DFT results

At the r²SCAN level, the (001) surface of Cu5Al6 (space group No. 71) (remark: on (001), nearest to Al, at a higher saddle than the lowest, with the bond at 1.26 Å) shows a r²SCAN transition state energy for dissociative chemisorption of N2 of 1.836 eV.
According to r²SCAN, Ni3Pt4Al (space group No. 139) (spin polarisation off) has a calculated density of 15.44 g/cc, an E_coh of 5.41 eV atom⁻¹ and an electronic DOS g(EF) of 1.394 per eV per atom.
According to r²SCAN, the (201) surface of TmMnGe (space group No. 62) has a work function φ of 3.70 eV.
At the HSE level, PbTi3O7 (space group No. 11) shows a heat of formation of -2.84 eV atom⁻¹.
At the r²SCAN level, Rb2CdSiSe4 (space group No. 121) shows a G of 12 GPa and a Young's modulus of 31 GPa.
According to the study of a defect (r2SCAN, against HSE06's band edges), interstitial Cu in Y3BiO6 (space group R-3) has a mid-gap defect formation energy in the most favourable chemical-potential limit of 2.49 eV and a formation energy of the interstitial with the Fermi level at midgap, referenced to the pure element of 2.49 eV.
According to r²SCAN, AgSb2S3Cl (space group No. 11) has a mean atomic volume of 23.0 Å³/atom.
At the r²SCAN level, the (100) surface of ordered LiBr0.5Cl0.5 (space group No. 123) shows a γ_surf of 0.22 J m⁻².
According to r2SCAN+rVV10, a neutral tellurium vacancy (V_Te) in defect chalcopyrite CdGa2Te4 (μ_Te at the Te-rich limit) has a formation enthalpy of 2.40 eV.
According to r²SCAN, Os at infinite dilution in Hf6CN5 (space group No. 12) has a solution enthalpy ΔH_sol of osmium of 3.43 eV, a heat of solution of osmium at its solubility limit of 3.43 eV and a change in supercell volume due to one Os atom of -3.2 Å³.
At the r2SCAN, against HSE06's band edges level, sodium in an interstitial position (Na_i) in m-HfO2 shows a donor ionization energy ΔED from the conduction band edge of 0.54 eV and a deepest defect energy level (above the VBM or below the CBM, whichever is closer) of 0.54 eV.
According to a hydrogen-like model (on r2SCAN's band mass), lithium in an interstitial position (Li_i) in B8 BaO (remark: a hydrogen-like estimate) has a donor ionization energy ΔED from the conduction band edge of 0.02 eV and a deepest defect energy level (above the VBM or below the CBM, whichever is closer) of 0.02 eV.
At the r2SCAN+rVV10 level, Gd3AlO (space group No. 221) shows a heat of formation of -1.47 eV atom⁻¹.
At the HSE level, La2InTe (space group No. 63) shows a computed Eg of 0.00 eV.
At the the study of a defect (r2SCAN, against HSE06's band edges) level, bismuth substituting for phosphorus (Bi_P) in BeP2 (space group No. 15) shows a mid-gap defect formation energy in the most favourable chemical-potential limit of 1.38 eV.
According to r²SCAN, the (150) surface of NdCoSi2 (space group Cmcm) (no spin) has a work function φ of 3.85 eV.